{"formula": "abstraction reaction Zn(CH3)2 + CH3 → Zn(CH2)(CH3) + CH4 in the gas phase", "xc": "ωB97X-D3(BJ)", "Hirshfeld charge on the Zn in the first product [e]": 0.46, "C-H distance (new bond in the second product) [Å]": 1.10, "C-H Mayer bond order (new bond in the second product)": 1.00, "Hirshfeld charge on the C in the second product [e]": -0.17}
{"formula": "homogeneous gas reaction Zn(C2H5)2 + Cl → Zn(C2H4)(C2H5) + HCl (abstraction by Cl)", "xc": "ωB97X-D3(BJ)", "Hirshfeld charge on the Zn in the first product [e]": 0.46, "Cl-H distance (new bond in the second product) [Å]": 1.28, "Cl-H Mayer bond order (new bond in the second product)": 0.99, "Hirshfeld charge on the Cl in the second product [e]": -0.13}